K2PdCd2Cl8 in C2/m, no. 12 by MACE-MPA-0 (machine-learned potential) → Γ-point frequency of the computational cell's topmost phonon branch 332.0 cm-1
K2RuBr6 in C2/m, (110) surface, 11.7 Å film by PET-OMat-S (machine-learned potential) → surface energy 0.04 J/m^2
Ga4NP3 in Pmm2, no. 25, Ge-on-P substitution (GeP) (site 1 of 2), sublattice concentration 1/12 by DFT (PBEsol) → electronic density of states near the Fermi level (within about 0.4 eV) 0.137 states/eV per atom
lithium orthoantimonate(1 1 0) in P2/c, no. 13, film 7.6 angstroms in thickness by rSCAN → ionization potential (IP) 4.90 eV
YZnSn2 in P4/nmm, no. 129 by r2SCAN meta-GGA → cell length a 4.336 angstrom, c-axis lattice parameter 9.893 angstrom, mass density 6.995 g/cm3, average nearest-neighbour interatomic distance 2.947 angstrom, minimum distance between any two atoms 2.787 angstrom
ZrSn2S5Se in Cm, no. 8 by DFT-LDA (remark: doubtful) → conduction-band effective mass 1.03 m₀
ZrNiSi in P4/nmm, (001) surface, 12.7 Å film by r2SCAN meta-GGA → electron work function 2.97 eV
Li2MnSnSe4 in I-4, no. 82 by HSE06 hybrid DFT → calculated maximum bandgap in the neighbourhood of the Fermi energy 2.562 eV, calculated HOMO-LUMO gap 2.562 eV, maximum local spin moment 4.468 μ_B; vs measured: Li2MnSnSe4 (orthorhombic): band gap = 2.03 eV
NbV2C(0 1 0) in Cmcm, no. 63, film 13.2 angstroms in thickness by r²SCAN+D3(BJ)-ATM → electronic density of states near the Fermi level (within about 0.2 eV) 0.667 states/eV per atom
In2Ga2Al3Sb7 in Imm2, no. 44, B-on-Al substitution (BAl) (site 1 of 2), sublattice concentration 1/6 by sX-LDA → calculated maximum bandgap in the neighbourhood of the Fermi energy 0.502 eV, calculated HOMO-LUMO gap 0.502 eV
Be3Zn3Si5GeAs12 in P1, no. 1 by r2SCAN meta-GGA → mass density 4.536 g/cm3, average nearest-neighbour interatomic distance 2.325 angstrom, cell length a 6.664 angstrom, lattice parameter b 6.664 angstrom, c-axis lattice parameter 12.26 angstrom, average distance d_avg from Si to the 4 nearest atoms 2.366 angstrom
Ti6Pt7Al16 in Fm-3m, no. 225 by r²SCAN+SOC (remark: doubtful: it includes the strain energy of another functional's geometry) → ΔHf -0.88 eV atom⁻¹
Fe5Zn in Cmmm, no. 65 by MACE-MPA-0 (machine-learned potential) → ΔHf 0.04 eV atom⁻¹
Ta2Nb7 in C2/m, no. 12 by r2SCAN meta-GGA → cell length a 13.64 angstrom, lattice parameter b 4.668 angstrom, c-axis lattice parameter 5.489 angstrom, mass density 10.35 g/cm3, average nearest-neighbour interatomic distance 2.838 angstrom, conventional unit cell angle β 111.8 degrees
Mg3Y3PtCuAl in P3, no. 143, neutral native Y interstitial (Y_{i}), 27-atom supercell, elemental reference states by DFT (PBEsol) → defect formation enthalpy ΔHf 2.93 eV
MnGaGe(0 0 1) in I4/mmm, no. 139, film 23.0 angstroms in thickness by r2SCAN meta-GGA (remark: doubtful) → electron work function 4.91 eV
Sc6Sn2O in P-3m1 by DFT-LDA (remark: doubtful: it includes the strain energy of another functional's geometry) → ΔHf -1.24 eV atom⁻¹
BaGa4Al3 in P4/mmm, Hg substituting for Al (8-fold site), 1 in 12 by rev-vdW-DF2 → electronic density of states near the Fermi level (within about 0.4 eV) 0.300 states/eV per atom
Rh3Sn(10-10) in P6_3/mmc, no. 194, film 9.6 angstroms in thickness by MACE-MPA-0 (machine-learned potential) → surface energy 1.45 J/m^2
GaN, (110) film, about 8 Å thick, with Al for the outermost Ga by HSE06 hybrid DFT (remark: doubtful) → calculated min. direct gap 1.052 eV
TiNb7(1 0 0) in I4/mmm, no. 139, film 11.5 angstroms in thickness by r2SCAN meta-GGA → surface energy 2.17 J/m^2
BaHgAsF in P4/nmm, (100) surface, 4.4 Å film by PBEsol+D3(BJ) → E_vac − E_CBM 2.49 eV
CoNi7Si2Ge2 in Pm, no. 6, Al-on-Ni substitution (AlNi) (next to 1 Co, 1 Ge, 7 Ni and 4 Si), sublattice concentration 1/14 by HSE06 hybrid DFT → electronic density of states near the Fermi level (within about 0.4 eV) 0.285 states/eV per atom
MnPt3Sb8(0001) in R-3, no. 148, film 11.1 angstroms in thickness by GAM (remark: not the ground state) → electronic density of states near the Fermi level (within about 0.2 eV) 0.500 states/eV per atom, spin polarization around the Fermi energy -4.85 %, maximum local spin moment 3.436 μ_B